First-principles data

the gas-phase protolysis TiI4 + HN(CH3)2 → Ti(N(CH3)2)I3 + HI by ωB97X-D3(BJ) => Ti-N distance (new bond in the first product) 1.81 Å, Ti-N Mayer bond order (new bond in the first product) 1.28, Hirshfeld charge on the Ti in the first product 0.27 e, H-I distance (new bond in the second product) 1.61 Å, H-I Mayer bond order (new bond in the second product) 0.99
gaseous Ti(NH2)4 by PBE0-D3(BJ) => Ti-N distance (centre to ligand) 1.893 Å, intrinsic atomic orbital charge on the central Ti 1.43 e, Bader charge on the central Ti 2.20 e
third transition state in the aqueous cleavage of the Ti-N bond of Ti(OH)3-NHTi(OH)3 (a cluster model of the oxidised surface of a nitride of Ti) by HF2⁻ with NH4⁺, 3 further explicit waters, etchant at 1 mol/L, its parts already together, a path on which the metal first binds the new group; at this point: Ti-N breaks by B3LYP-D4/C-PCM => Ti-N distance (bond to the leaving group) 3.447 Å, magnitude of the imaginary frequency 54 cm-1
gaseous Ti(NEtMe)3, name: tris(ethylmethylamido)titanium by ωB97X-D3(BJ) => Ti-N distance (center to ligand) 1.923 Å, smallest N-Ti-N angle 119 degrees, largest N-Ti-N angle 122 degrees
product complex of the gas-phase ligand exchange Ti(N(CH3)2)4 + Si2H6 → TiH(N(CH3)2)3 + CH3N(CH3)SiH2SiH3, singlet spin state by ωB97X-D3(BJ) => Ti-N distance (bond that the reaction breaks) 2.21 Å, Ti-N Mayer bond order (bond that the reaction breaks) 0.36, Si-H distance (bond that the reaction breaks) 1.86 Å, Si-H Mayer bond order (bond that the reaction breaks) 0.29, Ti-H distance (bond that the reaction forms) 1.80 Å, Ti-H Mayer bond order (bond that the reaction forms) 0.54
intermediate in the aqueous cleavage of the Ti-N bond of TiF3-NH2 (a cluster model of the oxidised surface of a nitride of Ti) by F⁻, 3 further explicit waters, etchant at 1 mol/L, a path on which the metal first binds the new group; at this point: with the bond whole and a new group other than water on the metal by B3LYP-D4/C-PCM => Ti-N distance (bond to the leaving group) 2.308 Å, Ti-O distance (new bond) 1.825 Å, angle between the new bond and the bond to the leaving group 177 degrees
product complex of the gas-phase ligand exchange Ti(N(CH3)2)3Cp + AlH3 → TiH(N(CH3)2)2Cp + AlH2(N(CH3)2), singlet spin state by ωB97X-D3(BJ) => Ti-N distance (bond that the reaction breaks) 2.26 Å, Ti-N Mayer bond order (bond that the reaction breaks) 0.43, Al-H distance (bond that the reaction breaks) 3.95 Å, Al-H Mayer bond order (bond that the reaction breaks) 0.00, Ti-H distance (bond that the reaction forms) 1.66 Å, Ti-H Mayer bond order (bond that the reaction forms) 0.90
gaseous Ti(NMe2)⁻, triplet, anion of: (dimethylamido)titanium by ωB97X-D3(BJ) => Ti-N distance 1.993 Å
gas-phase reaction Ti(N(CH3)2)4 + cyclo[CH2SiH2CH2SiH2] → Ti(CH2SiH2CH2SiH2N(CH3)2)(N(CH3)2)3, second reactant: a molecular model of a carbosilane ring of two Si; surface modeled: a low-k organosilicate by ωB97X-D3(BJ) => Ti-N distance (broken bond, in the product) 5.05 Å, Ti-N Mayer bond order (broken bond, in the product) 0.00, Ti-C distance (new bond in the product) 2.11 Å, Ti-C Mayer bond order (new bond in the product) 0.97, Si-N distance (new bond in the product) 1.73 Å, Si-N Mayer bond order (new bond in the product) 1.05
second intermediate in the aqueous cleavage of the Ti-N bond of Ti(OH)3-NHTi(OH)3 (a cluster model of the oxidised surface of a nitride of Ti) by HF2⁻ with NH4⁺, 3 further explicit waters, etchant at 1 mol/L, its parts already together, a path on which the metal first binds the new group; at this point: with the bond whole and a new group other than water on the metal by B3LYP-D4/C-PCM => Ti-N distance (bond to the leaving group) 2.215 Å